Simulation summary

With PBEsol + dilute-defect thermodynamics, we obtain for VSi2 (P6222) (0.2 at.% excess V) (remark: the same calculation in r2SCAN missed its lab check on diffusion in compounds; a lower path may exist) a Q_eff (V vacancy, ∥ c, 300 °C), formation plus migration of 8.34 eV and an effective activation energy for diffusion along c via the Si antisite-vacancy pair at 300 °C (formation + migration) of 13.10 eV.
Calculations on Al3V (I4/mmm) (0.2 at.% excess Al, D022 structure) with r2SCAN + dilute-defect thermodynamics (remark: this method missed its lab check on diffusion in compounds; uses lower magnetic states in which it wasn't relaxed) yield a total effective activation energy (vacancy formation plus migration) for diffusion perpendicular to the c axis by V vacancies at 300 °C of 3.77 eV, an Ea = E_f + Em for diffusion in the ab plane mediated by Al antisite-vacancy pairs at 300 °C, effective value of 4.25 eV, an Ea = E_f + Em for diffusion in the ab plane mediated by V antisite-vacancy pairs at 300 °C, effective value of 6.49 eV and an Ea,eff(Al_i, basal, 300 °C), formation + migration of 5.57 eV.